Computed values

SnGe (P6$_{3}$mc, no. 186) / r2SCAN+SOC / density of states within about 0.2 eV of the Fermi level: 0.017 states/eV per atom
Ag2HgCl3I (P1) / PET-OMat-S (machine-learned potential) / bulk modulus: 12 GPa
Ge$_{3}$SnSeTe$_{3}$ (P4/mmm, no. 123) / LDA / calculated band gap: 0.00 eV
AlP (P4$_{2}$/mnm, no. 136), biaxially strained by +1.5% in the (100) plane / rSCAN / energy relative to the unstrained cell: 4.156 meV/atom / mean in-plane stress, positive in tension: 2.135 GPa
TiCd$_{6}$O$_{8}$ (Fm$\bar{3}$m, no. 225) / r2SCAN+D3(BJ) / volume: 13.3 Å³ per atom
MnP-type ZrTe (Pnma) / r²SCAN (remark: without LO-TO splitting) / highest zone-center phonon: 207 cm⁻¹
MgZnCuInS4 (I-4), +6.75% shear strain between [001] and [110] / HSE / calculated band gap: 2.11 eV
Ga$_{4}$ZnP$_{4}$S (R3m, no. 160), +1.5% (11$\bar{2}$0) biaxial strain, out-of-plane dimension fixed / GGA-PBEsol / static dielectric constant: 12.5
PdKCsCl$_{4}$ (Pmmm, no. 47) / LDA / shear modulus (Hill average): 10.75 GPa / Young's modulus (Hill average): 27.45 GPa / Poisson's ratio (Hill average): 0.277 / longitudinal speed of sound in a polycrystal: 3.198 km/s / transverse speed of sound in a polycrystal: 1.777 km/s
wurtsalt ZrZnN$_{2}$, at 5 GPa / PBEsol on HSE06 bands + spin-orbit coupling / electron mobility at 300 K (mean over directions): 12.19 cm²/(V s) / electron mobility at 300 K (in the basal plane): 17.55 cm²/(V s) / electron mobility at 300 K (along c): 1.477 cm²/(V s) / hole mobility at 300 K (mean over directions): 120.8 cm²/(V s) / hole mobility at 300 K (in the basal plane): 150.3 cm²/(V s) / hole mobility at 300 K (along c): 61.99 cm²/(V s)
BaCdSe2O6 (R-3), on the lattice of BaSrSe2O6 / SevenNet-0+D3(BJ) (machine-learned potential) (remark: without LO-TO splitting) / highest zone-center phonon: 749 cm⁻¹
Pt2CuGa (Pmmm) / HISS+SOC / density of states within about 0.2 eV of the Fermi level: 0.188 states/eV per atom / mean Fermi velocity: 11.41 10⁵ m/s